Calculated properties

r²SCAN run on CaIr2B2 [Fddd], (101) surface finished: workfunction = 4.41 eV
r²SCAN run on TiGe2 [P6222], (0001) surface finished: workfunction = 4.09 eV
r²SCAN run on Sc4AgIn3 [P4/mmm], (103) surface finished: workfunction = 3.90 eV
PBEsol run on titanium aluminum antimonide Ti6AlSb [Pm-3, cubic], (210) face finished: workfunction = 3.93 eV
r²SCAN run on intermetallic Zr5Pb3 [P6_3/mcm, hexagonal], (11-20) face finished: workfunction = 4.38 eV
r²SCAN run on hafnium niobium carbide HfNb2C3 [C2/m, monoclinic], (10-1) face finished: workfunction = 3.43 eV
r²SCAN+rVV10 run on cubic BaPbO3, (110) face finished: workfunction = 6.18 eV
PBEsol run on intermetallic TiW2Re [Immm, orthorhombic], (103) face finished: workfunction = 3.93 eV
r²SCAN run on molybdenum nickel phosphide Mo2NiP [P2_1/m, monoclinic], (001) face, non-spin-polarized finished: workfunction = 3.70 eV
r²SCAN run on Tm5In3 [P63/mcm], (10-12) surface finished: workfunction = 3.74 eV
r²SCAN run on LaMg6Ga2 [P4/mmm], (113) surface finished: workfunction = 3.76 eV
r²SCAN run on intermetallic Ta4Cu3 [P6/mmm, hexagonal], (11-21) face finished: workfunction = 4.24 eV
r²SCAN run on CeMg2Rh [Cmcm], (010) surface finished: workfunction = 3.11 eV
r²SCAN run on intermetallic Er2CuGa [P4/mmm, tetragonal], (102) face finished: workfunction = 3.57 eV
r²SCAN run on Sc6GeS3 [C2/m, monoclinic], (131) face finished: workfunction = 3.36 eV
r²SCAN run on gadolinium nickel gallium germanide GdNiGa3Ge [I4/mmm, tetragonal], (100) face finished: workfunction = 3.82 eV